compound, symmetry, system, theory, remark, result
(001) orthorhombic Ti₅NbAl₆ surface, Immm, 5.9 Å thick layer, DFT (PBEsol), -, surface energy 1.8 J/m2
Mg2Cd3S4Te, R3m, "neutral Mg vacancy (next to 1 S and 3 Te), 40-atom cell", hybrid DFT (HSE06), -, calculated gap between filled and empty levels 0.000 eV
cubic palladium, Fm3̄m, -, optB88-vdW, -, density of states within about 0.4 eV of the Fermi level 1.868 states/eV per atom
triclinic ordered WS₀.₂₅Te₁.₇₅, P1, "molybdenum substitutional on tungsten (Mo_W) (site 1 of 4), on 1 of 8 sublattice sites", rVV10, doubtful: it relaxed to a cell whose proportions differ from the given one's by over 8%, substitution energy -0.6 eV
tetragonal HfAgGe₂, P4/nmm, "silicon substitutional on germanium (Si_Ge) (next to 4 Ge and 4 Hf), on 1 of 16 sublattice sites", DFT (r2SCAN), -, lattice constant a 3.838 Å; lattice constant c 9.593 Å; mean distance from the doped site to its 8 nearest neighbours 2.766 Å; change in volume per atom -0.412 %
(100) monoclinic AuZn₅ surface, P2₁/m, 7.7 Å thick layer, r2SCAN+SOC, -, calculated band gap 0.0 eV
TaMo2MnRu2, I4/mmm, -, r2SCAN+rVV10, -, density of states within about 0.4 eV of the Fermi level 0.929 states/eV per atom
trigonal TiMnTe₄, P3̄m1, -, HISS, -, largest spin moment on one atom 4.128 μB
tetragonal AgCu₂Al, P4mm, "neutral antisite silver on the copper sublattice (Ag_Cu) (8-fold site), periodic cell with 32 atoms", DFT (LDA), -, density of states within about 0.4 eV of the Fermi level 0.261 states/eV per atom
monoclinic CsPdBr₃, C2/c, -, hybrid DFT (HSE06), -, calculated smallest direct gap 2.359 eV
orthorhombic ordered PbS₀.₇₅Se₀.₂₅, Cmmm, "neutral antisite selenium on the lead sublattice (Se_Pb) (site 3 of 4), supercell size: 32 atoms, reference: pure elements", r2SCAN+rVV10, doubtful: it includes the strain energy of another functional's geometry, formation energy 2.5 eV
La2Pd7PtAl6, Pm, -, DFT (r2SCAN), -, reflectance at 589 nm 65.69 %; refractive index at 589 nm 1.391; extinction coefficient at 589 nm 3.241; refractive index at 193 nm 1.546; extinction coefficient at 193 nm 1.602
TiAl2, I4/mmm, "Pb substituting for Al, 1 in 18", DFT (PBEsol), -, density of states within about 0.4 eV of the Fermi level 0.619 states/eV per atom
tetragonal BaLa₃Ag₄, P4/mmm, "neutral silver-site vacancy (V_Ag), supercell size: 32 atoms, reference: pure elements", r2SCAN+SOC, -, formation energy 1.0 eV
Mg₂AuAg, -, "film with its surfaces parallel to the (110) planes, ~9 Å thick, outermost Ag replaced by Cd", DFT (PBEsol), "doubtful: the k-mesh, or the interpolation on it, may be too coarse", work function 4.2 eV
Ta15W, Pm-3m, -, DFT (r2SCAN), -, lattice constant a 6.592 Å